First-principles data

compound & space group & system & method & calculated VBM–CBM gap [eV] \\
\hline
perovskite-type RbNbO3 & Amm2, no. 38 & uniaxially strained by +2.4% along [001], zero transverse strain & rev-vdW-DF2 & 2.41 \\
Al3 In3 Ni4 & P2/m, no. 10 & - & PBE & 0.00 \\
IrC & Pnma & - & r2SCAN & 0.00 \\
Ag1 Au2 Cu1 Na12 O8 & Amm2, no. 38 & - & PBE & 1.45 \\